First-principles data

We ran r²SCAN on r²SCAN+rVV10 geometries on a C atom (in a molecule with no bond to the surface; bonded to 3 H and S) of intact adsorbed MeSO3H on a-SiO$_{2}$ with OH coverage of 4.1 nm⁻² (surface coverage 0.69 nm⁻²) (remark: one small patch, and a learned potential made the glass; the surface is metastable, as it has a lower form) and found that its ground-state partial charge on C from Bader analysis is -0.17 e, its atoms-in-molecules (AIM) charge on C with the core vacancy present and its charge counted is -1.21 e and its core-hole-induced increase in the adsorbate's Bader electron count (overestimates CT) is 0.09. When a C atom (in C6H18N3Ti; bonded to 3 H and N; one of 6 alike) of the adsorbed product of the step Ti(NMe2)4 → Ti(NMe2)3* + NMe2* on Mo(110)-(2×1) with 0.5 ML of O in threefold hollow sites (surface coverage 0.89 nm⁻²) is calculated with r²SCAN on r²SCAN+rVV10 geometries (remark: the product may have lower forms), the ground-state partial charge on C from Bader analysis is 0.36 e, the atoms-in-molecules (AIM) charge on C with the core vacancy present and its charge counted is -0.75 e, the core-hole-induced increase in the adsorbate's Bader electron count (overestimates CT) is 0.51 and the highest minus lowest initial-state C 1s core-level shift (CLS) among like atoms is 0.37 eV. We ran r²SCAN on r²SCAN+rVV10 geometries on a C atom (in C3H9Si; bonded to 3 H and Si; one of 3 alike) of the adsorbed product of the step O-H* + SiMe3(NMe2) → O-SiMe3* + HNMe2 on fully OH-functionalized Si(111), one OH per top-layer atom (surface coverage 0.87 nm⁻²) (remark: an idealized termination; the product may have lower forms) and found that its ground-state partial charge on C from Bader analysis is -0.76 e, its atoms-in-molecules (AIM) charge on C with the core vacancy present and its charge counted is -1.43 e, its core-hole-induced increase in the adsorbate's Bader electron count (overestimates CT) is 0.09 and its highest minus lowest initial-state C 1s core-level shift (CLS) among like atoms is 0.33 eV. When a C atom (bonded to H, N and C, and to Ru of the surface; one of 2 alike) of intact adsorbed imidazole on bare (0001)-oriented ruthenium surface (surface coverage 0.99 nm⁻²) is calculated with r²SCAN on r²SCAN+rVV10 geometries, the ground-state partial charge on C from Bader analysis is 0.28 e, the atoms-in-molecules (AIM) charge on C with the core vacancy present and its charge counted is -0.81 e, the core-hole-induced increase in the adsorbate's Bader electron count (overestimates CT) is 0.85 and the highest minus lowest initial-state C 1s core-level shift (CLS) among like atoms is 0.12 eV. When a C atom (bonded to H and 2 C; one of 5 alike) of intact adsorbed benzaldehyde on hydroxylated monoclinic HfO2(-111), with 2.3 terminal OH and 2.3 bridging OH per nm² (coverage 0.76 per nm²) is calculated with r²SCAN on r²SCAN+rVV10 geometries, the ground-state partial charge on C from Bader analysis is 0.02 e, the atoms-in-molecules (AIM) charge on C with the core vacancy present and its charge counted is -1.23 e, the core-hole-induced increase in the adsorbate's Bader electron count (overestimates CT) is 0.12 and the highest minus lowest initial-state C 1s core-level shift (CLS) among like atoms is 0.41 eV.